Calculated properties

* hafnium at the coincidence-lattice interface of molybdenum (110) with the oxygen-terminated (0001) face of α-quartz SiO2, minimum-energy site, areal solute density 1/1.19 nm⁻², commensurate 17:6 surface cells, θ = 4.7°, ε(SiO2) = -0.9%, -4.3%: DFT-r2SCAN (remark: an idealized interface, with no sites tried inside the SiO2; the partner has distorted) shortest Hf-O distance from the solute 2.16 angstrom, shortest Hf-Mo distance from the solute 2.78 angstrom, shortest Hf-Si distance from the solute 2.86 angstrom, Q_Bader(Hf solute) 1.70 e, Voronoi volume of the Hf solute 15.1 Å³